PBEsol predicts that monoclinic Al2AsBN4 in Cm (at a pressure of 4 GPa) has an electron effective mass of 1.04 m_e.
r2SCAN gives monoclinic BaF6Si in P2/m an electron effective mass of 0.55 m_e.